Formula; Symmetry; Case; Theory; Remark; Result
KV2S2O; No. 123; (001)-plane biaxial strain: +1.6%, cell clamped out of plane; r²SCAN; -; magnetic moment per atom 0.00 Bohr magnetons per atom
Cd4S2SeTe; No. 121; -; GGA-PBEsol; -; CBM effective mass 0.07 m0
Mo2RuNiSi2; No. 115; -; MACE-MPA-0 (machine-learned potential); -; energy relative to the R3m ordering -15.49 meV atom⁻¹
Ni3Fe; No. 47; -; RPA@PBEsol; doubtful: it includes the strain energy of another functional's geometry; formation energy per atom -0.06 eV per atom
In4CaBi2; No. 12; with the lattice vectors of Li4CaBi2; HSE; -; theoretical E_gap 0.00 eV
Fe2Co3Pd4; No. 12; -; r²SCAN; -; magnetic moment per atom 1.50 Bohr magnetons per atom
C14H14PtO16; No. 2; -; rVV10; -; CBM effective mass 1.83 m0
HfZrNi2Si4; No. 99; under an applied pressure of 6 GPa; HSE; -; volume per atom 14.3 Å3/atom
KLaTe4; No. 125; -; HSE; -; theoretical min. direct gap 1.657 eV
HfTi2Te6; No. 162; -; optB88-vdW; doubtful: the average over energy may be far from the value at the Fermi level itself, and can even change the other way; near-Fermi-level density of states (DOS, window half-width ≈ 0.2 eV) 0.462 states/eV per atom
Sn4H6Cl10Si4; No. 2; -; r²SCAN+D3(BJ); -; theoretical min. direct gap 3.534 eV
Au4GeSb3; No. 221; -; GGA-PBEsol; -; lowest optical-branch frequency at the BZ center (negative for an imaginary mode) 34.53 1/cm